First-principles data

[SOGGA11] Sn2TaNbO7 (Cm) (remark: doubtful: it includes the strain energy of another functional's geometry): formation energy = -1.79 eV/atom
[r2SCAN+D3(BJ)] Ti3Zn2In (Cmmm): electronic DOS in a window of about ±0.2 eV centered on the Fermi energy = 0.500 states/eV per atom, degree of spin polarisation around E_F = 16.19 %, largest on-site spin moment = 0.894 Bohr magnetons
[HSE06] YRhPO (P4/nmm): electronic DOS in a window of about ±0.2 eV centered on the Fermi energy = 0.311 states/eV per atom
[PBE0-1/3] ordered In0.8Ga0.2P0.4Sb0.6 (R3m), +1.6% equibiaxial strain in (0001): volume per atom = 30.2 Å³ per atom
[PBEsol] Sr2SSe (R3m) (remark: without LO-TO splitting): highest-frequency Γ mode without LO–TO splitting = 222 cm^-1
[HSE06] Ti3As4 (I-43d): calculated band gap = 0.00 eV
[MACE-MPA-0 (machine-learned potential)] TaW4Mo (Cmm2): Hill-averaged shear modulus G_H = 129.3 GPa, aggregate Young's modulus Y (VRH) = 344.4 GPa, Poisson's ratio ν_H in the Hill approximation = 0.332, v_L (polycrystal) = 5.468 km s⁻¹, polycrystalline shear wave velocity = 2.745 km s⁻¹, elastic Debye temperature θ_D = 361.4 K
[HSE06] CsPbCl3 (I4/mcm): ρ_calc = 4.108 g/cm^3, mean NN distance = 3.019 angstrom, unit cell dimension a = 7.915 angstrom, unit-cell parameter c = 11.52 angstrom, average nearest-neighbor distance at the 2-coordinate Cl site = 2.876 angstrom [experiment: CsPbCl3 (cubic perovskite, Pm-3m): density 4.168 g/cm³ (323 K, X-ray density)]